PtIrGeSi (Pm)
functional: PET-OMat-S (machine-learned potential)
bulk modulus B$_0$: 176 GPa

GeSi$_2$O$_6$ (C2, No. 5)
functional: PW91
cell volume per atom: 12.9 Å³ per atom